Calculated properties

CdBaGeS4 in Ama2 was studied in r2SCAN+rVV10, where its hydrostatic piezoelectric coefficient dh equals 5.0 pC/N, its algebraically smallest principal piezoelectric strain constant under a polar-axis field equals 0.0 pC/N, its maximum shear piezoelectric coefficient equals 8.8 pC/N and its largest squared coupling factor of the thickness-shear mode equals 2.1 %.
Within r2SCAN meta-GGA, SiO2 in R32 is found to have a hydrostatic piezoelectric coefficient dh of 0.0 pC/N, a maximum shear piezoelectric coefficient of 1.7 pC/N and a largest squared coupling factor of the thickness-shear mode of 0.1 %.